crystal; case; method; remark; log10 of the net rate per site in s⁻¹, ignoring competing reactions (150 °C); log10 of the net rate per site in s⁻¹, ignoring competing reactions (250 °C); log10 of the net rate per site in s⁻¹, ignoring competing reactions (350 °C)
amorphous SiO2 film surface with an areal OH density of 4.1/nm²; "reaction O-H* + Hf(NO3)4 → O-Hf(NO3)3* + HNO3 at a full inhibitor layer of bis(dimethylamino)dimethylsilane (bound by SiMe2(NMe2)2 + H* → SiC4H12N* + C2H7N; 2.1 per nm²), surface cell area 1.45 nm², p = 10 Pa"; transition-state theory on optB88-vdW//r2SCAN+rVV10; "not checked against measurements; from a constrained structure, not a true saddle; one patch of a glass that a learned potential made; the slab has a lower form; with estimated vibrations"; -4.0; -3.6; -3.3